DFT results

the aqueous cleavage of the Ti-O bond of TiF3-OSi(OH)3 (a cluster model of a silicate of Ti) by HF, 3 further explicit waters, etchant at 1 mol/L, a path on which the metal first binds the new group
functional: PBE0-D3(BJ)/SMD//B3LYP-D4
remark: this method missed its lab check; the metal has fewer neighbors than in many solids, so may react far more easily than its film; the metal may hold too few waters; ωB97M-V's barriers on metals are below measured ones; forms with a further bridge, which can be much lower, were left out
Δ‡G at 25 °C (greatest increase from the reactants or any preceding local minimum): 32.9 kJ mol⁻¹
log10 of the Eyring rate constant per bond (s⁻¹) at 25 °C and 1 M etchant: 7.0

aqueous cleavage of the Si-O bond of Si(OH)2-O in the ring Si(OH)2O(SiH2O)2 (a cluster model of strained SiO2) by HF2⁻ with NH4⁺, 3 further explicit waters, etchant at 1 mol/L, its parts already together, associative path
functional: LC-ωPBE-D3(BJ)/SMD//B3LYP-D4
remark: this method missed its lab check
Δ‡G at 25 °C (greatest increase from the reactants or any preceding local minimum): 59.7 kJ mol⁻¹
log10(k_Eyring/s⁻¹) per bond at 25 °C with 1 mol/L pre-associated etchant: 2.3

the aqueous cleavage of the Ga-N bond of GaCl2(H2O)-NHGa(OH)2(H2O) (a cluster model of GaN) by HF with H3O⁺, 3 further explicit waters, etchant at 1 mol/L, its parts already together, a path on which the metal first binds the new group
functional: ωB97M-V/SMD//B3LYP-D4
remark: this method missed its lab check; the metal has fewer neighbors than in many solids, so may react far more easily than its film; the metal may hold too few waters; ωB97M-V's barriers on metals are below measured ones; forms with a further bridge, which can be much lower, were left out
Δ‡G at 25 °C (greatest increase from the reactants or any preceding local minimum): 63.7 kJ mol⁻¹
log10(k_Eyring/s⁻¹) per bond at 25 °C with 1 mol/L pre-associated etchant: 1.6

the aqueous cleavage of the Ge-O bond of Ge(OH)-OGeOH (a cluster model of GeO) by HF, 3 further explicit waters, etchant at 1 mol/L, a second alternative to the lowest path found, associative path
functional: PBE0-D3(BJ)/SMD//B3LYP-D4
remark: this method missed its lab check; rough, as a constrained structure stands in for a saddle
Δ‡G at 25 °C (greatest increase from the reactants or any preceding local minimum): 28.3 kJ mol⁻¹